Relaxed structures from a DFT study of P on C's site at the C core of the 30° Shockley partial in SiC (F-43m)

They can include metastable forms and reference structures, such as a clean host or a free molecule. Learned potentials proposed many of the starting structures, and made any amorphous part.

The defect in the dipole's cell (C287PSi288, net moment 1 μB), relaxed in r2SCAN:
576
Lattice="16.4965 -15.1155 0.7512 15.6266 15.1155 -0.6638 0 0 12.3218" pbc="T T T"
C 9.612 7.236 -0.28
Si 20.346 5.349 -0.166
C 20.326 7.229 -0.169
Si 11.409 7.858 -0.193
Si 22.097 7.864 -0.223
C 11.426 9.751 -0.17
C 13.229 4.715 -0.149
C 18.577 4.716 -0.125
Si 15.01 5.34 -0.126
C 14.992 7.227 -0.134
Si 16.772 7.853 -0.127
C 16.777 9.741 -0.099
Si 13.222 10.372 -0.107
Si 18.555 10.365 -0.115
C 18.586 12.256 -0.058
C 9.906 -0.346 0.049
C 13.268 12.263 -0.034
Si 15.065 12.899 -0.013
Si 9.972 -2.233 0.22
Si 20.636 -2.185 0.174
C 22.522 -5.329 0.312
C 24.323 -2.758 0.331
Si 8.242 -4.782 0.375
Si 24.317 -4.679 0.383
C 8.231 -2.91 0.381
C 6.462 -5.382 0.463
Si 4.737 -2.236 0.566
Si 26.15 -2.173 0.653
C 4.791 -0.332 0.671
Si 3.059 0.317 0.737
C 31.673 -0.321 0.848
Si 29.922 0.318 0.899
C 3.234 2.214 0.914
C 26.302 -0.286 0.957
Si 5.043 2.862 0.965
C 5.094 4.743 1.044
Si 26.524 2.893 1.138
C 26.548 4.763 1.169
Si 6.905 5.329 1.177
Si 8.711 7.878 1.235
C 8.803 2.197 1.297
C 24.753 2.348 1.257
C 10.537 4.722 1.32
Si 22.998 5.387 1.288
C 22.988 7.254 1.298
Si 10.588 2.84 1.373
Si 21.275 2.846 1.4
C 15.909 4.712 1.423
C 21.239 4.729 1.365
Si 12.324 5.344 1.376
Si 17.682 5.34 1.415
C 12.31 7.233 1.361
C 17.66 7.223 1.409
Si 19.433 7.846 1.384
Si 14.097 7.856 1.404
C 14.108 9.745 1.433
C 19.426 9.725 1.411
C 23.089 -0.309 1.488
Si 19.605 0.322 1.545
C 14.189 2.198 1.461
C 19.52 2.206 1.462
Si 15.959 2.827 1.466
Si 15.894 10.371 1.451
C 15.932 12.262 1.514
Si 17.717 12.898 1.506
C 12.539 -0.325 1.578
C 17.851 -0.316 1.574
Si 14.292 0.311 1.558
Si 9.145 0.365 1.572
Si 24.728 0.529 1.592
C 14.398 -12.902 1.695
Si 16.18 -12.269 1.674
C 16.231 -10.379 1.731
Si 18.017 -9.749 1.741
C 14.451 -5.347 1.746
Si 16.224 -4.717 1.732
C 16.179 -2.832 1.678
Si 12.618 -2.211 1.686
Si 17.947 -2.2 1.676
Si 12.693 -9.738 1.78
C 12.695 -7.858 1.795
C 18.033 -7.86 1.761
Si 14.468 -7.231 1.763
Si 19.82 -7.231 1.794
C 19.813 -5.342 1.775
Si 10.896 -4.74 1.804
Si 21.6 -4.709 1.823
C 10.864 -2.859 1.754
C 21.559 -2.82 1.759
Si 23.336 -2.157 1.782
C 23.417 -7.878 1.91
Si 9.141 -7.252 1.891
C 9.13 -5.382 1.901
C 25.222 -5.327 1.96
Si 5.57 -4.782 2.03
Si 7.364 -2.442 1.993
Si 27.027 -4.725 2.11
C 5.572 -2.91 2.077
C 27.066 -2.833 2.188
Si 28.882 -2.216 2.265
C 2.18 -0.318 2.279
Si 0.43 0.318 2.325
Si 5.497 0.402 2.274
C 29.026 -0.322 2.418
P 7.41 -0.364 2.537
Si 27.294 0.323 2.506
C 5.906 2.241 2.521
C 27.377 2.223 2.647
Si 25.665 5.381 2.731
Si 7.799 2.75 2.775
Si 23.893 2.947 2.826
C 7.805 4.671 2.755
C 23.88 4.798 2.817
Si 9.606 5.324 2.834
C 9.608 7.231 2.802
C 22.166 2.225 2.94
C 13.227 4.711 2.932
Si 20.346 5.347 2.914
C 14.99 7.225 2.947
C 20.326 7.226 2.912
Si 11.405 7.856 2.888
Si 22.099 7.856 2.86
C 11.421 9.752 2.912
Si 22.226 0.333 3.039
C 11.503 2.184 2.953
C 16.863 2.199 3.018
Si 13.279 2.824 2.982
Si 18.624 2.832 2.996
C 18.578 4.716 2.954
Si 15.008 5.338 2.956
Si 16.77 7.851 2.954
C 16.774 9.739 2.982
Si 13.216 10.372 2.976
Si 18.552 10.365 2.968
C 13.257 12.264 3.05
C 18.578 12.255 3.024
C 15.2 -0.319 3.112
C 20.49 -0.308 3.114
Si 11.673 0.293 3.13
Si 16.952 0.314 3.099
Si 15.053 12.899 3.07
C 17.051 -12.901 3.204
Si 18.844 -12.268 3.217
C 13.519 -2.84 3.231
C 18.858 -2.829 3.242
Si 15.279 -2.204 3.205
C 9.959 -0.365 3.2
Si 13.527 -12.266 3.254
C 13.569 -10.376 3.304
C 18.903 -10.377 3.281
Si 15.347 -9.748 3.281
Si 20.698 -9.749 3.335
C 15.357 -7.86 3.299
C 20.721 -7.855 3.35
Si 11.807 -7.239 3.347
Si 17.138 -7.231 3.298
C 11.792 -5.361 3.334
C 17.124 -5.344 3.282
Si 13.558 -4.723 3.286
Si 18.904 -4.716 3.298
Si 9.996 -2.248 3.312
Si 20.632 -2.192 3.259
C 10.037 -7.871 3.408
Si 22.518 -7.234 3.424
C 22.523 -5.325 3.392
C 24.332 -2.748 3.407
C 6.467 -5.39 3.547
Si 8.259 -4.807 3.49
Si 24.319 -4.675 3.462
C 8.261 -2.955 3.524
Si 4.727 -2.232 3.656
Si 26.179 -2.185 3.731
C 4.763 -0.33 3.817
C 31.648 -0.32 3.936
Si 3.038 0.318 3.87
C 26.418 -0.318 4.048
Si 29.899 0.318 3.99
Si 24.774 0.527 3.956
C 3.221 2.214 4.006
Si 5.033 2.85 4.072
C 5.089 4.735 4.139
Si 26.538 2.899 4.223
C 24.782 2.34 4.343
C 26.554 4.766 4.251
Si 6.901 5.324 4.26
Si 8.708 7.875 4.315
C 8.748 2.118 4.383
C 10.518 4.687 4.399
C 21.237 4.727 4.446
Si 22.996 5.384 4.377
C 12.303 7.22 4.44
C 22.989 7.247 4.382
C 14.196 2.197 4.541
C 19.517 2.206 4.542
Si 10.552 2.784 4.454
Si 15.962 2.828 4.547
Si 21.271 2.846 4.483
C 15.91 4.713 4.503
Si 12.311 5.327 4.455
Si 17.683 5.34 4.495
C 17.661 7.223 4.489
Si 14.092 7.849 4.484
Si 19.435 7.848 4.464
C 14.104 9.739 4.512
C 19.43 9.728 4.489
Si 15.889 10.367 4.531
C 23.198 -0.273 4.594
Si 14.315 0.311 4.643
Si 19.594 0.321 4.635
C 15.923 12.257 4.593
Si 17.702 12.896 4.587
C 12.584 -0.331 4.668
C 17.844 -0.316 4.659
Si 8.875 0.219 4.718
C 14.389 -12.901 4.777
Si 16.172 -12.268 4.757
C 16.227 -10.378 4.813
Si 18.014 -9.746 4.824
C 18.032 -7.857 4.843
Si 14.469 -7.23 4.844
C 14.452 -5.347 4.829
Si 16.224 -4.717 4.814
C 10.889 -2.876 4.838
C 16.178 -2.833 4.761
C 21.576 -2.807 4.839
Si 12.634 -2.216 4.77
Si 17.945 -2.2 4.759
Si 12.696 -9.736 4.861
C 12.697 -7.857 4.878
Si 19.821 -7.228 4.878
C 19.816 -5.337 4.857
Si 10.906 -4.753 4.887
Si 21.606 -4.701 4.904
Si 23.365 -2.139 4.87
C 23.415 -7.881 4.991
Si 9.151 -7.279 4.972
C 9.155 -5.431 4.983
C 25.219 -5.328 5.041
Si 5.577 -4.771 5.107
Si 7.349 -2.318 5.112
Si 27.024 -4.727 5.196
C 5.576 -2.9 5.156
C 27.059 -2.834 5.282
Si 28.874 -2.21 5.354
C 2.139 -0.324 5.37
Si 0.41 0.319 5.41
Si 5.69 0.29 5.393
C 29 -0.316 5.523
Si 27.246 0.336 5.607
C 5.942 2.181 5.601
C 7.318 -0.504 5.702
C 27.376 2.229 5.735
Si 7.797 2.747 5.847
C 7.806 4.668 5.834
Si 25.663 5.374 5.817
Si 23.898 2.903 5.895
C 23.885 4.773 5.893
Si 9.604 5.318 5.91
C 9.608 7.228 5.881
Si 22.097 7.857 5.937
C 11.504 2.18 6.026
C 22.163 2.225 6.016
C 13.226 4.709 6.011
C 18.578 4.715 6.036
Si 15.007 5.337 6.035
Si 20.345 5.346 5.995
C 14.989 7.224 6.027
C 20.326 7.225 5.992
Si 11.404 7.852 5.968
Si 16.769 7.851 6.034
C 11.422 9.747 5.991
Si 18.55 10.363 6.044
Si 22.26 0.344 6.102
C 16.863 2.199 6.1
Si 13.277 2.822 6.057
Si 18.624 2.832 6.078
C 16.772 9.737 6.061
Si 13.217 10.369 6.055
C 18.567 12.249 6.1
C 13.261 12.26 6.129
C 9.966 -0.373 6.212
C 15.202 -0.319 6.204
C 20.506 -0.303 6.178
Si 11.665 0.292 6.17
Si 16.952 0.314 6.187
Si 15.056 12.898 6.153
C 17.044 -12.9 6.286
Si 13.524 -12.266 6.34
Si 18.838 -12.264 6.303
C 13.521 -2.841 6.32
C 18.861 -2.827 6.322
Si 15.28 -2.204 6.291
Si 20.635 -2.186 6.335
C 13.568 -10.376 6.387
C 18.899 -10.375 6.364
Si 20.696 -9.752 6.422
Si 15.346 -9.747 6.364
C 15.357 -7.86 6.381
C 20.719 -7.858 6.434
Si 11.807 -7.241 6.433
Si 17.137 -7.231 6.38
C 11.794 -5.363 6.423
C 17.125 -5.344 6.363
Si 13.559 -4.724 6.371
Si 18.905 -4.714 6.379
Si 9.998 -2.256 6.373
C 10.037 -7.877 6.499
Si 22.515 -7.237 6.505
C 22.521 -5.329 6.474
Si 8.265 -4.83 6.533
Si 24.316 -4.68 6.544
C 8.284 -3.01 6.529
C 24.322 -2.759 6.492
C 6.469 -5.394 6.619
Si 4.707 -2.23 6.723
Si 26.149 -2.174 6.814
C 4.721 -0.335 6.852
Si 3.031 0.321 6.926
C 31.656 -0.322 7.024
C 26.302 -0.286 7.118
Si 29.912 0.318 7.068
C 3.227 2.214 7.082
Si 5.054 2.82 7.139
C 5.096 4.716 7.218
Si 26.524 2.891 7.302
C 26.549 4.76 7.337
Si 6.904 5.32 7.338
C 7.364 -0.515 7.434
C 24.753 2.347 7.42
Si 22.999 5.386 7.449
Si 8.709 7.873 7.394
C 8.787 2.142 7.451
Si 10.569 2.807 7.524
C 10.528 4.701 7.477
C 21.24 4.728 7.527
Si 12.317 5.334 7.534
C 12.306 7.225 7.521
C 22.989 7.252 7.459
Si 19.436 7.851 7.542
C 14.189 2.196 7.621
C 19.521 2.207 7.623
Si 15.959 2.827 7.626
Si 21.276 2.846 7.561
C 15.909 4.712 7.583
Si 17.682 5.341 7.575
C 17.661 7.224 7.569
Si 14.095 7.851 7.564
C 14.106 9.742 7.594
C 19.434 9.731 7.565
Si 15.892 10.369 7.612
C 12.545 -0.327 7.746
C 17.854 -0.315 7.74
C 23.089 -0.309 7.65
Si 9.011 0.259 7.671
Si 14.293 0.31 7.724
Si 19.607 0.322 7.709
C 15.929 12.26 7.676
Si 17.714 12.896 7.667
Si 16.174 -12.267 7.841
C 16.181 -2.833 7.844
Si 17.949 -2.2 7.84
Si 24.728 0.529 7.754
C 14.393 -12.901 7.86
C 16.227 -10.378 7.896
Si 12.693 -9.739 7.944
Si 18.013 -9.748 7.907
C 18.031 -7.858 7.925
Si 14.469 -7.231 7.927
C 14.453 -5.348 7.912
C 19.812 -5.341 7.938
Si 16.225 -4.717 7.896
C 10.872 -2.863 7.923
C 21.559 -2.82 7.92
Si 12.622 -2.212 7.851
Si 23.335 -2.157 7.943
C 12.696 -7.859 7.962
Si 19.819 -7.231 7.96
Si 10.899 -4.743 7.97
Si 21.599 -4.709 7.985
Si 7.37 -2.317 8.004
C 23.416 -7.884 8.071
Si 9.146 -7.262 8.057
C 9.141 -5.402 8.067
C 25.22 -5.33 8.121
Si 5.581 -4.764 8.176
C 5.592 -2.893 8.209
Si 27.026 -4.727 8.271
Si 5.797 0.265 8.299
C 27.064 -2.834 8.35
Si 28.88 -2.217 8.428
C 2.171 -0.324 8.453
Si 0.427 0.318 8.498
C 29.021 -0.323 8.586
Si 27.291 0.322 8.671
C 5.991 2.152 8.669
C 27.376 2.222 8.812
Si 7.823 2.752 8.915
C 7.815 4.67 8.912
Si 25.664 5.385 8.898
Si 23.893 2.949 8.988
C 23.88 4.801 8.979
Si 9.611 5.324 8.989
C 9.611 7.231 8.961
Si 11.407 7.856 9.048
Si 22.099 7.866 9.015
C 11.496 2.189 9.107
C 22.167 2.226 9.102
Si 13.276 2.823 9.138
C 13.227 4.711 9.092
C 18.578 4.717 9.115
Si 15.008 5.338 9.115
Si 20.347 5.35 9.074
C 14.992 7.226 9.107
C 20.327 7.231 9.071
Si 16.773 7.853 9.114
C 16.779 9.741 9.141
C 11.422 9.752 9.072
Si 13.218 10.372 9.137
Si 18.56 10.367 9.122
Si 11.618 0.304 9.248
Si 22.227 0.334 9.201
C 16.861 2.2 9.179
Si 18.624 2.833 9.157
C 13.26 12.264 9.212
C 18.596 12.258 9.176
Si 15.057 12.898 9.233
C 9.859 -0.345 9.288
C 15.195 -0.319 9.278
C 20.491 -0.308 9.276
Si 16.95 0.314 9.263
C 17.053 -12.901 9.368
Si 13.525 -12.266 9.419
Si 18.851 -12.27 9.379
C 18.903 -10.379 9.446
Si 15.346 -9.747 9.445
C 17.125 -5.344 9.445
C 13.515 -2.839 9.399
C 18.859 -2.829 9.405
Si 9.962 -2.227 9.446
Si 15.277 -2.204 9.37
Si 20.633 -2.192 9.421
C 13.568 -10.377 9.468
Si 20.701 -9.76 9.497
C 15.358 -7.86 9.463
C 20.722 -7.862 9.512
Si 11.806 -7.235 9.513
Si 17.137 -7.231 9.461
C 11.79 -5.356 9.503
Si 13.557 -4.722 9.451
Si 18.904 -4.714 9.46
C 10.036 -7.864 9.579
Si 22.517 -7.237 9.584
C 22.523 -5.327 9.553
Si 8.236 -4.759 9.6
Si 24.319 -4.676 9.623
C 8.214 -2.876 9.583
C 24.331 -2.749 9.568
C 6.463 -5.377 9.699
Si 4.758 -2.238 9.791
Si 26.178 -2.186 9.892
C 4.904 -0.343 9.888
Si 3.127 0.31 9.977
C 31.649 -0.322 10.102
Si 24.773 0.528 10.119
C 26.416 -0.319 10.212
Si 29.901 0.318 10.155
C 3.257 2.204 10.154
Si 5.078 2.81 10.209
C 5.106 4.711 10.289
Si 26.537 2.901 10.386
C 26.554 4.768 10.415
Si 6.91 5.323 10.415
C 8.777 2.159 10.539
C 24.782 2.342 10.505
Si 22.996 5.393 10.537
C 22.986 7.261 10.541
Si 8.71 7.876 10.474
Si 10.569 2.815 10.61
Si 21.271 2.849 10.644
C 10.528 4.706 10.56
C 21.238 4.732 10.607
Si 12.319 5.337 10.615
C 12.308 7.228 10.601
C 17.662 7.225 10.65
Si 14.097 7.853 10.644
Si 19.436 7.85 10.624
C 19.432 9.731 10.649
C 14.189 2.198 10.701
C 19.517 2.208 10.703
Si 15.959 2.827 10.706
C 15.909 4.713 10.663
Si 17.683 5.341 10.656
C 14.11 9.743 10.673
Si 15.897 10.371 10.691
Si 17.728 12.895 10.74
C 12.531 -0.324 10.809
C 17.844 -0.316 10.82
C 23.198 -0.272 10.756
Si 8.964 0.294 10.796
Si 14.288 0.311 10.795
Si 19.594 0.322 10.796
C 15.939 12.261 10.752
C 14.391 -12.902 10.939
Si 16.175 -12.268 10.918
C 16.178 -2.833 10.923
Si 12.611 -2.21 10.925
Si 17.945 -2.2 10.92
C 16.228 -10.378 10.975
Si 12.696 -9.735 11.024
Si 18.014 -9.747 10.984
C 12.697 -7.856 11.041
C 18.033 -7.857 11.004
Si 14.469 -7.23 11.007
Si 19.821 -7.228 11.036
C 14.452 -5.347 10.991
C 19.817 -5.336 11.016
Si 10.892 -4.731 11.044
Si 16.224 -4.717 10.976
C 10.852 -2.848 10.992
C 21.576 -2.807 11
Si 23.365 -2.139 11.031
Si 9.138 -7.243 11.129
C 9.125 -5.368 11.13
Si 21.606 -4.701 11.065
C 23.418 -7.882 11.15
C 25.22 -5.328 11.201
Si 7.346 -2.307 11.175
C 7.364 -0.481 11.182
Si 5.576 -4.766 11.265
C 5.584 -2.897 11.311
Si 27.025 -4.726 11.356
C 27.061 -2.834 11.443
Si 28.876 -2.21 11.515
C 2.197 -0.323 11.495
Si 5.765 0.308 11.519
Si 0.443 0.317 11.554
C 29.001 -0.316 11.684
Si 27.247 0.336 11.768
C 5.974 2.188 11.775
C 27.377 2.229 11.895
Si 7.819 2.771 12.008
C 7.815 4.681 11.996
Si 25.66 5.385 11.974
Si 23.898 2.907 12.056
C 23.884 4.779 12.053
Si 9.613 5.332 12.072
C 11.503 2.195 12.19
C 22.163 2.227 12.176
Si 13.281 2.828 12.22
Si 18.623 2.833 12.238
C 20.507 -0.302 12.339
Si 11.651 0.309 12.332
Si 16.945 0.313 12.342
Si 22.26 0.345 12.262
C 16.86 2.199 12.26
C 17.059 -12.902 12.44
Si 18.854 -12.271 12.449
Si 15.273 -2.204 12.447
C 15.187 -0.318 12.355
Si 13.525 -12.266 12.5
C 13.569 -10.377 12.547
C 18.906 -10.379 12.519
Si 15.347 -9.747 12.524
C 15.359 -7.86 12.542
Si 17.138 -7.231 12.54
C 17.126 -5.344 12.523
Si 13.554 -4.721 12.528
Si 18.906 -4.714 12.539
C 13.509 -2.837 12.473
C 18.861 -2.827 12.481
Si 20.701 -9.752 12.566
C 20.721 -7.858 12.586
Si 11.804 -7.233 12.589
C 11.785 -5.354 12.576
C 10.03 -7.857 12.652
Si 22.517 -7.236 12.663
